Simulation summary

With r²SCAN, we obtain for V_O near the a-ZrO2/a-Al2O3 interface (3.0 Å into the amorphous Al2O3 from interface 1, at a site bonded to 3 Al) (remark: one site in one model; a metastable level in HSE06; the glass itself may hold the carrier; not converged with the cell's size; a lower structure may be missing; the same calculation in HSE06 missed its lab check) a defect level (+2/+1) above E_V of a-ZrO2 of 3.90 eV.